{"formula": "trigonal cadmium magnesium copper oxide (Cd3MgCu2O6)", "sg": "P31m, #157", "xc": "WC", "theoretical band gap [eV]": 0.00}
{"formula": "anhydrite II (calcium sulphate)", "xc": "HSE06@PBE", "theoretical band gap [eV]": 8.11}
{"formula": "InAlP2", "sg": "P-4m2", "case": "+1% uniaxial strain along [110], other dimensions held", "lab value": "Al0.5In0.5P (alloy, F-43m): smallest direct gap = 2.61 eV (film, 6e+17 carriers per cm³, p-type cladding layer in laser structure, photoreflectance)", "xc": "hybrid DFT (HSE06)", "theoretical band gap [eV]": 2.26}
{"formula": "fluorite-type strontium fluoride", "xc": "HSE06@PBE", "theoretical band gap [eV]": 9.13}
{"formula": "tetragonal aluminum gallium nitride (AlGaN2)", "sg": "P4/mmm, #123", "case": "+1% uniaxial strain along [110], other dimensions held", "xc": "HSE06@PBE", "theoretical band gap [eV]": 2.27}
{"formula": "monoclinic cadmium mercury telluride (CdHg2Te3)", "sg": "C2, #5", "case": "+1.5% uniaxial strain along [100]", "xc": "HSE06@PBE", "theoretical band gap [eV]": 0.83}
{"formula": "cubic intermetallic HfZr", "sg": "Pm-3m, #221", "xc": "DFT (PBE)", "theoretical band gap [eV]": 0.00}
{"formula": "trigonal AsGaN2", "sg": "P3m1, #156", "xc": "DFT (PBEsol)", "remark": "doubtful: the gap is so narrow that the bands may be crossed or inverted", "theoretical band gap [eV]": 0.02}
{"formula": "monoclinic SnPI", "sg": "Cm, #8", "case": "+2.25% shear strain between [010] and [001]", "xc": "HSE06@PBE", "theoretical band gap [eV]": 0.97}
{"formula": "hexagonal tantalum germanide (TaGe)", "sg": "P6_3/mmc, #194", "xc": "DFT (PBEsol)", "theoretical band gap [eV]": 0.00}
{"formula": "trigonal magnesium cadmium telluride (MgCdTe2)", "sg": "P3m1, #156", "xc": "HSE06@PBE", "theoretical band gap [eV]": 2.11}
{"formula": "CsCl-type CuZr", "case": "-1% uniaxial strain along [110]", "xc": "DFT (PBEsol)", "theoretical band gap [eV]": 0.00}
{"formula": "trigonal Cd5ZnS5Se", "sg": "P3m1, #156", "case": "at 0.5 GPa", "xc": "HSE06@PBE", "theoretical band gap [eV]": 1.63}
{"formula": "monoclinic AlB3N4", "sg": "Pm, #6", "case": "+5.4% shear strain between [100] and [010]", "xc": "GFN1-xTB (tight binding)", "theoretical band gap [eV]": 0.87}
{"formula": "monoclinic SnCO4", "sg": "C2, #5", "xc": "HSE06@PBE", "theoretical band gap [eV]": 3.92}
{"formula": "PbGe7", "sg": "P3m1", "case": "+1% uniaxial strain along [0001]", "xc": "DFT (PBE)", "theoretical band gap [eV]": 0.00}
{"formula": "cubic niobium monocarbide", "case": "on the lattice of NbN", "lab value": "unstrained NbC (NaCl type, Fm-3m): band gap = 0 eV (a metal, no gap)", "xc": "rSCAN", "theoretical band gap [eV]": 0.00}
{"formula": "alpha2-trititanium aluminide", "case": "-0.5% uniaxial strain along [0001]", "lab value": "unstrained Ti3Al (P63/mmc): band gap = 0 eV (metallic, no gap)", "xc": "r²SCAN+rVV10", "theoretical band gap [eV]": 0.00}
{"formula": "rhombohedral silver tantalum niobium oxide (Ag2TaNbO6)", "sg": "R3, #146", "case": "+4.5% biaxial strain in the (0001) plane", "xc": "optB86b-vdW", "theoretical band gap [eV]": 1.83}
{"formula": "trigonal Ge2As2Te5", "sg": "P-3m1, #164", "case": "+1.2% biaxial strain in the (0001) plane", "xc": "rVV10", "theoretical band gap [eV]": 0.23}
{"formula": "In2AlP2Sb", "sg": "Imm2", "case": "-1% biaxial strain in the (001) plane", "xc": "DFT (PBEsol)", "theoretical band gap [eV]": 0.33}
{"formula": "orthorhombic Cu2CoSnSe4 (copper cobalt tin selenide)", "sg": "Fmm2, #42", "case": "+1.5% shear strain between [100] and [010]", "xc": "WC", "theoretical band gap [eV]": 0.00}
{"formula": "monoclinic Ga3Al2P4As", "sg": "Cm, #8", "case": "+3% uniaxial strain along [001], other dimensions held", "xc": "HSE06@PBE", "theoretical band gap [eV]": 2.05}
{"formula": "cubic SiGe7", "sg": "P-43m, #215", "case": "+1% biaxial strain in the (110) plane", "xc": "GFN1-xTB (tight binding)", "remark": "doubtful: so small a gap may close between the k-points", "theoretical band gap [eV]": 0.02}